When a Ga atom (bonded to 4 O; 3.89 Å from the defect) at interstitial H (charge -1; as H on metal; nearest metals Zn at 1.6 Å, Zn at 1.7 Å, Zn at 2.9 Å, Ga at 3.0 Å and Zn at 3.2 Å) in amorphous Ga-Zn-O with Ga:Zn = 1:2 is calculated with LAK on r²SCAN geometries (remark: such values missed their lab check; a learned potential made the glass; usually not the lowest form at this charge), the C_Q (e²qQ/h) of ⁷¹Ga is -9.8 MHz.
We ran LDA on monoclinic (P21/c) ZrO2 with Al on 12.5% of the cation sites and compensating vacancies on 3.12% of the O sites, with the dopants filling adjacent cation planes in turn, normal to the polar phase's a axis (relaxed lattice, Zr28Al4O62 simulation cell) and found that its mean static k value at fixed strain is 19.1, its lowest principal static κ at fixed strain is 15.7, its intermediate principal component of the static permittivity tensor (clamped) is 20.2 and its largest principal static dielectric constant at fixed strain is 21.5.